compound, symmetry, case, method, remark, isotropic average of the dilute-limit defect resistivity per at.% [μΩ cm per at.%]
dizirconium silicide (Zr2Si), I4/mcm, Zr self-interstitial, PBEsol + defect scattering theory, not checked against measurements, 55.2